Simulation summary

1. interstitial F in amorphous InGaZnO4, at a site where it rests at charge -1 as a fluoride ion, with F bonded to Zn at 2.03 Å, Zn at 2.06 Å, In at 2.23 Å, Fermi level at the conduction band minimum, against ½F2: HISS (remark: a learned potential made the glass; not checked against measurements; one site in one model) formation energy (charge -1) -4.30 eV
2. CH$_{2}$CCHC(CH$_{2}$)O/Mo(111): RPBE//rev-vdW-DF2 (remark: the same calculation in rev-vdW-DF2 missed its lab check) formation energy (against CH4(g), H2O(g) and H2(g)) 5.26 eV
3. CCHCHC(C)C/Ru(0001): RPBE//rev-vdW-DF2 (remark: the same calculation in rev-vdW-DF2 missed its lab check) formation energy (against CH4(g) and H2(g)) 8.52 eV